Computed values

At the an optimally tuned hybrid with spin-orbit coupling level, CuZn2GaTe4 [#121] shows a theoretical band gap of 1.66 eV.